First-principles data

## trigonal AgSbSeTe (space group P3m1), (11-20) slab, 4.2 Å thick
DFT (PBE) results
surface energy per unit area: 0.06 J/m2

## tetragonal Pb3STe2 (space group I4/mmm), (100) slab, 11.1 Å thick
r2SCANh results
remark: doubtful: the step to a band edge, which was taken from another method's bands, may not hold here
EA: 4.22 eV

## zinc-blende cadmium monoxide, neutral hydrogen interstitial (H_{i}), 32-site supercell, μ_O at the O-rich limit
DFT (PBEsol) results
remark: doubtful
energy of formation: -0.50 eV

## monoclinic HfMoZrTiO8 (space group P2)
DFT (PBEsol) results
near-Fermi-level density of states (DOS, window half-width ≈ 0.4 eV): 0.321 states/eV per atom
spin polarization near E_F: 79.82 %
largest single-site spin moment (m_max): 1.421 μB
energy relative to the composition-weighted average of Hf2ZrTiO8 and Mo2ZrTiO8 in their C222 forms: 27.80 meV per atom

## rhombohedral ordered Cd0.5Zn0.5Te (space group R3m)
PBEsol+D3(BJ) results
remark: doubtful: it includes the strain energy of another functional's geometry
enthalpy of formation: -0.17 eV atom⁻¹

## BaNbS3 (space group P63/mmc)
DFT (PBEsol) results
enthalpy of formation: -1.56 eV atom⁻¹

## alpha-quartz germanium(IV) oxide, (0001) slab, 9.5 Å thick
PBE0@PBE results
theoretical smallest valence-to-conduction band gap at the same k-point: 6.005 eV
experiment: bulk GeO2 (hexagonal, quartz type, P3121): band gap = 6.6 eV

## monoclinic hafnium(IV) bromide (space group P2/c)
r2SCAN+D3(BJ) results
volume per atom: 32.1 Å³ per atom

## SrCa2F6 (space group P-3m1), (10-10) surface, 6.8 Å film
HSE06@PBE results
theoretical bandgap: 8.05 eV

## ZnSiN2 (space group R3m), (11-20) surface, 9.1 Å film
DFT-LDA results
theoretical smallest valence-to-conduction band gap at the same k-point: 1.214 eV

## rhombohedral PdNi (space group R-3m), substitutional cobalt impurity at the nickel site (CoNi), dopant: Co, 12.5%
DFT (PBEsol) results
a-axis lattice constant: 2.649 Å
c lattice constant: 12.54 Å
avg. dopant–NN distance (12 neighbors): 2.617 Å
ΔV_atom/V_atom: 0.016 %

## CaCu5-type lanthanum pentanickel (space group P6/mmm)
PW91 results
near-Fermi-level density of states (DOS, window half-width ≈ 0.4 eV): 1.064 states/eV per atom
spin polarization near E_F: -24.68 %
largest single-site spin moment (m_max): 0.295 μB

## orthorhombic ordered Zr0.5Ti0.5Si2 (space group Amm2), (010) slab, 7.1 Å thick
optB88-vdW results
work function: 4.56 eV

## D03 TaW3, neutral vacancy on the tungsten sublattice (VW) (next to 4 Ta and 4 W), 32-site supercell, μ_Ta at the Ta-rich limit
DFT (PBE) results
remark: doubtful: it includes the strain energy of another functional's geometry
energy of formation: 3.50 eV

## In4Al2N5P (space group Cm)
DFT-LDA results
near-Fermi-level density of states (DOS, window half-width ≈ 0.4 eV): 0.064 states/eV per atom

## triclinic Ga3As2Bi (space group P1), substitutional zinc impurity at the gallium site (ZnGa) (site 5 of 6), sublattice concentration 1/12
DFT (PBE) results
a-axis lattice constant: 4.131 Å
lattice constant b: 7.434 Å
c lattice constant: 11.19 Å
avg. dopant–NN distance (4 neighbors): 2.572 Å
ΔV_atom/V_atom: -0.702 %